crystal	case	functional	remark	initial-state O 1s binding energy relative to the average for oxygen in the defect-free film [eV]	defect-induced initial-state shift in the O 1s binding energy of the same atom [eV]
InGaZnO4 in the amorphous phase	O atom (bonded to 2 Ga and 1 Zn; 3.48 Å from the defect) at an O vacancy (charge +2; the missing O was bonded to 2 In, 1 Ga and 1 Zn; nearest metals Zn at 2.5 Å, In at 2.5 Å, Ga at 2.7 Å, In at 2.8 Å and Zn at 3.1 Å)	r2SCAN	not checked against measurements; a learned potential made the glass; without the cell's charged background, about 0.2 eV higher per unit of positive charge; with the core hole its sign may differ	0.09	0.02